Calculated properties

When C11b Ti<sub>2</sub>Pd is calculated with hybrid DFT (HSE06) (remark: doubtful: it includes the strain energy of another functional's geometry), the E<sub>f</sub> is -0.51 eV per atom.
When orthorhombic LaCrCl<sub>3</sub>F<sub>3</sub> (Fmm2, orthorhombic) is calculated with r2SCAN+rVV10, the E<sub>f</sub> is -2.87 eV per atom.
We ran BLYP+D3(BJ) on AgBO2 (C2/c) and found that its E<sub>f</sub> is -1.61 eV per atom.
We ran DFT (PBEsol) on tetragonal IrNiSn<sub>4</sub> (P4/mmm, tetragonal) and found that its E<sub>f</sub> is -0.27 eV per atom.
We ran WC on Pt8SeS7 (P1) (remark: doubtful: it includes the strain energy of another functional's geometry) and found that its E<sub>f</sub> is -0.37 eV per atom.
We ran SCAN on cubic Zr<sub>2</sub>Ag<sub>3</sub>PdSn<sub>2</sub> (Pn-3m, cubic) (remark: doubtful: it includes the strain energy of another functional's geometry) and found that its E<sub>f</sub> is -0.25 eV per atom.
We ran PET-MAD-S 1.6 (machine-learned potential) on monoclinic Ag<sub>3</sub>PdAu<sub>2</sub>Sn<sub>8</sub> (Pm, monoclinic) and found that its E<sub>f</sub> is -0.06 eV per atom.
We ran AM05 on trigonal Mo<sub>7</sub>CrN<sub>8</sub> (P3m1, trigonal) (remark: doubtful: it includes the strain energy of another functional's geometry) and found that its E<sub>f</sub> is -0.53 eV per atom.